DFT results

At the rev-vdW-DF2 level, Br_Mo in MoSi2(112) (tetragonal, Si-terminated, site depth 5.0 Å) (remark: this method missed its lab check on pure metals; metastable, as a structure with a displaced host atom lies lower) shows a substitution energy of Br for Mo (Br referenced to gas-phase HBr minus ½ H2, Mo to solid Mo) of 6.98 eV.
According to BEEF-vdW on rescaled rev-vdW-DF2 geometries, O in place of one Rh atom 0.2 Å below the Al/Rh-terminated RhAl(110) surface (O relaxes off the site) (remark: the same calculation in rev-vdW-DF2 missed its lab check on pure metals; metastable, as the impurity lies lower away from the site) has a substitutional formation energy E_f (μ_O from gaseous H2O minus H2, μ_Rh from bulk solid Rh) of 1.81 eV.
At the RPBE on rescaled rev-vdW-DF2 geometries level, C in place of one Si atom in the top plane of the Si-terminated MnP-type RhSi(011) surface (b < a < c setting) (remark: the same calculation in rev-vdW-DF2 missed its lab check on pure metals) shows a formation energy of substitutional C at the Si site with respect to CH4(g) − 2 H2(g) and Si(s) of 4.36 eV and a solute segregation energy (zero at the corresponding site 4.2 Å deep, negative where this site is more stable) of -0.95 eV.
At the BEEF-vdW on rescaled rev-vdW-DF2 geometries level, Ta substituting for one Al atom at a depth of 1.1 Å in Al-terminated Al3Ti(110) (remark: the same calculation in rev-vdW-DF2 missed its lab check on pure metals) shows an E_sub (Ta replacing Al, solid Ta and Al as references) of 0.66 eV and a solute segregation energy (zero at the corresponding site 4.0 Å deep, negative where this site is more stable) of 0.03 eV.
At the BEEF-vdW on rescaled rev-vdW-DF2 geometries level, the W_Ni defect 0.1 Å beneath the Ni/Si-terminated (010) surface of NiSi (b < a < c setting) (remark: the same calculation in rev-vdW-DF2 missed its lab check on pure metals) shows a ΔE for host + W(s) → host with W replacing one Ni + Ni(s, ferromagnetic) of 2.07 eV and a solute segregation energy (zero at the corresponding site 5.0 Å deep, negative where this site is more stable) of -0.01 eV.
According to BEEF-vdW on rescaled rev-vdW-DF2 geometries, one Si atom filling a monovacancy 1.8 Å beneath the Cu(100) surface (remark: the same calculation in rev-vdW-DF2 missed its lab check on pure metals) has an E_sub (Si replacing Cu, solid Si and Cu as references) of -0.06 eV and a solute segregation energy (zero at the corresponding site 5.4 Å deep, negative where this site is more stable) of 0.14 eV.
At the RPBE on rescaled rev-vdW-DF2 geometries level, one germanium atom incorporated on the niobium sublattice of NbSi2 at 3.3 Å below the silicon-terminated (10-12) face (remark: the same calculation in rev-vdW-DF2 missed its lab check on pure metals; metastable, as a structure with a displaced host atom lies lower) shows an E_sub (Ge replacing Nb, solid Ge and Nb as references) of 3.95 eV and a solute segregation energy (zero at the corresponding site 4.1 Å deep, negative where this site is more stable) of -0.36 eV.
According to rev-vdW-DF2, Ga in place of one Al atom in the top plane of the Al(111) surface (remark: this method missed its lab check on pure metals) has a substitution energy of Ga for Al (Ga referenced to gas-phase GaH3 minus 3/2 H2, Al to solid Al) of -1.61 eV and a solute segregation energy (zero at the corresponding site 4.7 Å deep, negative where this site is more stable) of -0.22 eV.
According to r2SCAN+rVV10 on rescaled rev-vdW-DF2 geometries, Mg in place of one Mo atom in the top plane of the Mo(100) surface (remark: the same calculation in rev-vdW-DF2 missed its lab check on pure metals) has an E_sub (Mg replacing Mo, solid Mg and Mo as references) of -1.37 eV.
According to r2SCAN+rVV10 on rescaled rev-vdW-DF2 geometries, substitutional Sc at the Ni site 2.1 Å below the Al/Ni-terminated NiAl(110) surface (remark: the same calculation in rev-vdW-DF2 missed its lab check on pure metals) has a ΔE for host + Sc(s) → host with Sc replacing one Ni + Ni(s, ferromagnetic) of 1.63 eV and a solute segregation energy (zero at the corresponding site 4.2 Å deep, negative where this site is more stable) of -0.52 eV.
According to BEEF-vdW on rescaled rev-vdW-DF2 geometries, the Sb_Al defect 4.1 Å beneath the Al/Co-terminated (110) surface of CoAl (remark: the same calculation in rev-vdW-DF2 missed its lab check on pure metals) has a substitution energy of Sb for Al (Sb referenced to gas-phase SbH3 minus 3/2 H2, Al to solid Al) of 0.81 eV.
According to r2SCAN+rVV10 on rescaled rev-vdW-DF2 geometries, Sn in place of one Si atom in the top plane of the Si-terminated C54-TiSi2(111) surface (axes a < b < c) (remark: the same calculation in rev-vdW-DF2 missed its lab check on pure metals; the clean surface is partly reconstructed) has an energy to substitute tin for silicon, with solid α-tin and solid silicon as reservoirs of -0.21 eV and a solute segregation energy (zero at the corresponding site 4.4 Å deep, negative where this site is more stable) of -1.56 eV.
According to rev-vdW-DF2, the Cl_Co defect 1.9 Å beneath the Co/Si-terminated (110) surface of CoSi2 (remark: this method missed its lab check on pure metals; metastable, as the impurity lies over 1 eV lower away from the site) has a substitution energy with Cl referenced to HCl(g) − ½ H2(g) and Co to ferromagnetic bulk Co of 3.49 eV and a solute segregation energy (zero at the corresponding site 3.8 Å deep, negative where this site is more stable) of -0.21 eV.
At the RPBE on rescaled rev-vdW-DF2 geometries level, Zn substituting for one Al atom at a depth of 2.8 Å in Al-terminated RuAl(100) (remark: the same calculation in rev-vdW-DF2 missed its lab check on pure metals) shows an E_sub (Zn replacing Al, solid Zn and Al as references) of 1.55 eV and a solute segregation energy (zero at the corresponding site 5.8 Å deep, negative where this site is more stable) of -0.17 eV.
At the rev-vdW-DF2 level, one magnesium atom incorporated on the tantalum sublattice of TaSi2 at 4.2 Å below the silicon-terminated (10-12) face (remark: this method missed its lab check on pure metals) shows an E_sub (Mg replacing Ta, solid Mg and Ta as references) of 2.75 eV.
At the RPBE on r2SCAN geometries level, Al substituting for Pd in amorphous Pd80Si20 (mean across local environments, one per site) (remark: not checked against measurements; a learned potential made the glass) shows an E_f of the substitutional defect relative to bulk Al and bulk Pd of -0.91 eV.
According to rev-vdW-DF2, one Ru atom filling a monovacancy 2.2 Å beneath the W(110) surface (remark: this method missed its lab check on pure metals) has an E_sub (Ru replacing W, solid Ru and W as references) of 0.78 eV and a solute segregation energy (zero at the corresponding site 4.4 Å deep, negative where this site is more stable) of 0.00 eV.
According to RPBE on rescaled rev-vdW-DF2 geometries, one O atom filling a monovacancy 1.8 Å beneath the Ir(100) surface (oxygen relaxes away from the ideal site) (remark: the same calculation in rev-vdW-DF2 missed its lab check on pure metals; the real surface reconstructs, unlike this one; metastable, as the impurity lies over 1 eV lower away from the site) has a substitutional formation energy E_f (μ_O from gaseous H2O minus H2, μ_Ir from bulk solid Ir) of 4.44 eV and a solute segregation energy (zero at the corresponding site 3.8 Å deep, negative where this site is more stable) of -0.14 eV.
According to rev-vdW-DF2, Mo in place of one Ti atom 4.2 Å below the TiN(100) surface (remark: this method missed its lab check on pure metals) has an E_sub (Mo replacing Ti, solid Mo and Ti as references) of 3.16 eV.
At the rev-vdW-DF2 level, one Ag atom filling a monovacancy 4.3 Å beneath the Rh(111) surface (remark: this method missed its lab check on pure metals) shows an E_sub (Ag replacing Rh, solid Ag and Rh as references) of 1.19 eV.
At the r2SCAN+rVV10 on rescaled rev-vdW-DF2 geometries level, Pt substituting for one Si atom at a depth of 1.9 Å in Si-terminated PtSi(011) (b < a < c setting) (remark: the same calculation in rev-vdW-DF2 missed its lab check on pure metals) shows an E_sub (Pt replacing Si, solid Pt and Si as references) of 1.23 eV and a solute segregation energy (zero at the corresponding site 5.1 Å deep, negative where this site is more stable) of 0.05 eV.
At the BEEF-vdW on rescaled rev-vdW-DF2 geometries level, substitutional I at a top-layer Al site of the Al-terminated γ-TiAl(110) surface ((hkl) based on the 4-atom cell) (remark: the same calculation in rev-vdW-DF2 missed its lab check on pure metals) shows a substitution energy of I for Al (I referenced to gas-phase HI minus ½ H2, Al to solid Al) of -0.63 eV and a solute segregation energy (zero at the corresponding site 5.5 Å deep, negative where this site is more stable) of -3.27 eV.
At the RPBE on rescaled rev-vdW-DF2 geometries level, Ta in place of one Al atom 4.9 Å below the Al/Sc-terminated Al3Sc(111) surface (remark: the same calculation in rev-vdW-DF2 missed its lab check on pure metals) shows an E_sub (Ta replacing Al, solid Ta and Al as references) of 1.30 eV.
At the r2SCAN+rVV10 on rescaled rev-vdW-DF2 geometries level, F substituting for one Si atom at a depth of 0.5 Å in Si-terminated tetragonal WSi2(112) (fluorine relaxes away from the ideal site) (remark: the same calculation in rev-vdW-DF2 missed its lab check on pure metals; a whole plane shifted sideways, so it may depend on the slab's size; metastable, as the impurity lies lower away from the site) shows a substitution energy of F for Si (F referenced to gas-phase HF minus ½ H2, Si to solid Si) of -0.23 eV and a solute segregation energy (zero at the corresponding site 4.4 Å deep, negative where this site is more stable) of -3.72 eV.